Computed values

r2SCAN+rVV10 run on α-cristobalite SiO2(101) with 4.9 single silanols per nm², band of the O-H stretch of weakly hydrogen-bonded OH bonded to Si (one mode per cell) at the reacting site before the step Ge-O-H* + Hf(NMe2)4 → Ge-O-Hf(NMe2)3* + HNMe2 (earlier: GeCl4 binds at O-H and loses Cl as HCl, then H2O replaces the grafted group's Cl with OH, releasing HCl (three times)), 1.6 nm² cell (remark: such values missed their lab check in r2SCAN+rVV10; rough for a hydrogen-bonded group) finished: 0→1 transition wavenumber (Morse oscillator estimate) = 3561 cm^-1
binary-encounter-Bethe (BEB) theory on G0W0 levels//ωB97X-D3(BJ) run on gaseous SiCl2(NEtMe), name: dichloro(ethylmethylamido)silicon (remark: not checked against measurements) finished: total electron-impact ionization cross section at 10 eV = 0.282 Å², total electron-impact ionization cross section at 12 eV = 0.818 Å², total electron-impact ionization cross section at 15 eV = 3.05 Å², total electron-impact ionization cross section at 20 eV = 7.94 Å², total electron-impact ionization cross section at 30 eV = 14.8 Å², total electron-impact ionization cross section at 50 eV = 20.2 Å²
r2SCAN on r2SCAN+rVV10 geometries run on bare, unpassivated (001) surface of the C54 polymorph of TiSi2, O atom (in C6MoO5; bonded to C, and to Ti of the surface) of reacted Mo(CO)6 (split into C6MoO5 (on Si and Ti) and O (on Si and Ti)), θ = 0.64 nm⁻² (remark: the thin slab distorts; the surface is metastable, as it has a lower form; other products may be lower) finished: ground-state q_Bader(O) = -1.25 e, Q_Bader of O (final state, incl. core-hole charge) = -0.79 e, adsorbate Bader electron gain in the core-hole state (overstates charge transfer) = 0.67
RPBE//rev-vdW-DF2 run on H–I bond scission in adsorbed HI to give adatoms on oxygen-precovered Ru(0001) (11.8 O atoms/nm²), cell cross-section 1.02 nm^2 (remark: not checked against measurements) finished: reaction energy E_rxn, non-interacting separate adsorbates = -0.61 eV
r2SCAN+rVV10 run on bare (-111) surface of monoclinic ZrO2, surface O atom (bonded to 3 Zr, and to Zn of the adsorbate; 0.6 Å below the adsorbate-free surface's top heavy atom) beside intact adsorbed ZnEt2, θ = 0.75 nm⁻² finished: length of the shortest oxygen–zirconium bond = 2.14 Å, distance from O to its farthest bonded Zr neighbor = 2.36 Å, d(O–Zn_ads) = 2.24 Å
RPBE//rev-vdW-DF2 run on decomposition of MoO2Br2* to MoOBr2* + O* over silicon-terminated tetragonal MoSi2(112) with preadsorbed iodine (5.6 atoms/nm²), cell cross-section 1.24 nm^2 (remark: the surface itself rearranges; the layer rearranges into a higher form than its reference, and a lower one may exist; the barrier may be too high, as the path starts above the reactants' lowest state; the search may have missed a lower arrangement of the layer; the reactant is unbound in this method, so this means little) finished: Ea from the adsorbed reactant = 1.23 eV
PBEsol on r2SCAN geometries run on initially bare Si(100), with buckled dimers (p(2×2)), then modified (added HF: 1.7 per nm²), recoil ejection of SiF from the surface, kick along the outward normal to the group SiF as a whole, which has 3 Si-Si bonds to the surface and whose Si lies 1.50 Å below the highest atom, 1.18 nm² cell at 0 K (remark: the same calculation in r2SCAN missed its lab check on differences between elements' cohesive energies) finished: unrelaxed removal energy of neutral SiF (all atoms fixed) = 6.22 eV
HSE06 on r2SCAN geometries run on indium zinc oxide (amorphous, 1 In per 5 Zn), Zn atom (bonded to 4 O at 1.93 to 2.04 Å), quenched sample no. 5, free of defects (remark: such values missed their lab check; a learned potential made the glass) finished: C_Q(⁶⁷Zn) = 28.9 MHz
DFT-HSE06 run on monoclinic HfO2 (P21/c), (W_Hf + H_i) complex, charge +1, spin 1, about C1 symmetry, nucleus: Hf with 7 O at 2.04 to 2.25 Å, 3.36 Å from the atom with the most spin, the higher in isotropic coupling's size of 2 such (remark: hardly checked against measurements for such a metal; the isotropic part lacks core polarization) finished: ¹⁷⁷Hf HFC principal value Aii (lowest in magnitude) = 8.83 MHz, ¹⁷⁷Hf principal hyperfine coupling constant (middle by magnitude) = 9.40 MHz, largest-magnitude principal value of the ¹⁷⁷Hf hyperfine tensor = 10.1 MHz
ωB97M-V/SMD//B3LYP-D4 run on third transition structure of aqueous F⁻ cleaving the Si-N bond of SiF3-N(SiH3)2 (silicon nitride cluster model), 1 further explicit water, etchant at 1 mol/L, associative path; at this point: H transfer finished: Si-N Wiberg bond order (bond to the leaving group) = 0.43, intrinsic atomic orbital (IAO) charge on the Si center = 1.97 e, leaving-nitrogen IAO charge = -1.26 e
optB88-vdW//rev-vdW-DF2 run on SiHCl3* → SiHCl2* + Cl* on Co/Si-terminated CoSi(100) with 8.5 Cl/nm² preadsorbed, cell cross-section 1.17 nm^2 (remark: not checked against measurements; the surface itself rearranges; the layer rearranges into a higher form than its reference, and a lower one may exist) finished: reaction energy E_rxn, non-interacting separate adsorbates = 2.22 eV
rev-vdW-DF2//r2SCAN+rVV10 run on clean β-Ga2O3(010) surface, reaction Ga* + Hdmae(g) → Ga(dmae)* + H* (on O) (dmae = 2-dimethylaminoethoxide) at a top Ga atom (originally bonded to 3 O), 1.37 nm^2 surface supercell (remark: not checked against measurements; the surface is metastable, as it has a lower form) finished: ΔE_rxn for the ligand-uptake step = -3.73 eV
RPBE//rev-vdW-DF2 run on elementary step CH3CH2OH* → CH2CH2OH* + H* on Rh(111) precovered with 1.9 cyclopentadienyl groups per nm², cell cross-section 1.57 nm^2 (remark: it binds differently on the clean surface; the clean surface's cell may differ in width) finished: change in transition-state energy from the clean surface, with both energies relative to the gas = 0.33 eV
rev-vdW-DF2 run on C2H2 adsorbed on Si-terminated Mo3Si(110) precovered with 11.8 N per nm², 1.35 nm² cell (remark: the surface itself rearranges; the layer rearranges into a higher form than its reference, and a lower one may exist; the layer has a lower arrangement that the search missed; may include a further rebuilding of the surface) finished: d_min(C–Si), adsorbate C to surface Si = 1.82 Å, d_min(C–Mo), adsorbate C to surface Mo = 2.24 Å, maximum C-H bond length within the adsorbate = 1.10 Å, internal C-C bond length of the adsorbate = 1.36 Å
r2SCAN+rVV10 run on borosilicate glass (Si30B8O72 model, Si:B = 15:4), one He atom, at one cell's bottleneck, in a ring of 6 Si, 2 B and 8 O atoms, centred 2.07 Å from the nearest atom of the undisturbed glass, closest contact He to O 2.26 Å (remark: the glass is a bond-switching model) finished: hop distance over the barrier = 4.7 Å, maximum displacement of any glass atom between the initial and final states of the hop = 0.1 Å, energy barrier for that single jump from its higher-energy side at coarser settings = 0.18 eV, saddle-point energy of that single hop relative to its lower-energy endpoint (lower-precision settings) = 0.29 eV
B3LYP-D4/C-PCM run on Ge–F bond cleavage in Ge(OH)3-F by H3PO4 in aqueous solution, plus 3 explicit H2O, etchant conc. 1 M, proceeding associatively (remark: this method missed its lab check) finished: rise in G at 25 °C evaluated between the same two points as the ωB97M-V barrier = 35.1 kJ/mol
TASK on r2SCAN geometries run on heavily doped GaSb (F-43m) with 3.12% substitution of Ga by Hg ([Hg] = 5.5×10²⁰ cm⁻³), periodic dopant array, charge state q = 0, cell fixed to the undoped r2SCAN+rVV10 lattice, no SOC (remark: not checked against measurements) finished: number of free holes contributed by each dopant atom = 1
DFT-r2SCAN run on hexagonal La2O3 (P-3m1), (Sr_La + V_O) complex, ground-state configuration in each charge state (remark: its two charges lie on unlike sites or axes; not checked against measurements) finished: (+/0) defect level above the top of the valence band = 3.16 eV, pressure derivative of the (+1/0) level position above the valence-band maximum = 24 meV/GPa, pressure coefficient of EC − ε(+1/0) = -22 meV/GPa
r2SCAN+rVV10 run on GaAs (110) surface, bare before adsorption, with 26.6 × 10¹⁴ O atoms/cm² adsorbed, removal of one surface atom as GaO(g), 1.35 nm^2 surface supercell (remark: not checked against measurements; a rebuilt layer, which a real surface needn't reach; an upper bound) finished: minimum removal energy over the sites sampled, any ligands coming from the surface = 6.06 eV
RPBE//rev-vdW-DF2 run on the reaction SiH3N(CH3)2* → N(CH3)2* + SiH3* on Si-terminated CoSi2(111) precovered with 6.3 CH2CHCH2 per nm², 1.12 nm² cell (remark: the surface itself rearranges; the barrier may be too high, as the path starts above the reactants' lowest state; the layer rearranges into a higher form than its reference, and a lower one may exist; the search may have missed a lower arrangement of the layer; the barrier may be too low, as DFT didn't follow the whole path; a lower path may have been missed; the reactant is unbound in this method, so this means little) finished: Ea from the adsorbed reactant = 8.69 eV
DFT-r2SCAN run on heavily doped AlP (F-43m) with 3.12% substitution of P by C ([C] = 7.6×10²⁰ cm⁻³), neutral dopants on a regular lattice, r2SCAN cell of the dopant-free crystal, SOC off (remark: not checked against measurements) finished: rigid-band EV − EF of the undoped host at the same hole density = 0.129 eV, rigid-band density of states at the Fermi level of the undoped host at the same hole concentration = 8.5e+21 per eV per cm³
rev-vdW-DF2 on r2SCAN+rVV10 geometries run on one C atom on free-standing graphene with a divacancy rebuilt as three pentagons and three heptagons (remark: r2SCAN+rVV10 missed the one such barrier measured; bonds of the sheet break open; may not be converged; changing places with one of the sheet's atoms may be far easier; partly strain, at r2SCAN+rVV10's lattice constant) finished: transition-state energy ETS for penetration (isolated-atom reference) = -3.83 eV, energy relative to an adatom on the pristine sheet, at the transition state for passing through = -2.49 eV
HSE06 on r2SCAN geometries run on amorphous In-Ga-Zn-O (In:Ga:Zn = 2:3:1), Zn atom (bonded to 4 O; 3.67 Å from the defect) at an O vacancy holding two H (charge 0; as two H on metals; the missing O was bonded to 1 In and 2 Ga; nearest metals In at 1.9 Å, Ga at 2.0 Å, Ga at 2.5 Å, Ga at 3.2 Å and Ga at 3.6 Å) (remark: such values missed their lab check; a learned potential made the glass; includes a lasting rearrangement of the glass) finished: C_Q(⁶⁷Zn) = 20.4 MHz
DFT-PBEsol run on AlInSe2Te monolayer (α-In2Se3 type, Se-Al-Te-In-Se bottom to top), relative to the fourfold-metal-below polar form, a polar AbBaC stacking on its own relaxed lattice (remark: not checked against measurements; rough, as the gap is nearly or fully closed; the gap closes away from the polar form, so it's sensitive to the k-mesh; the polar form is unstable) finished: ΔE relative to the polar phase = -14.88 meV per 5-atom cell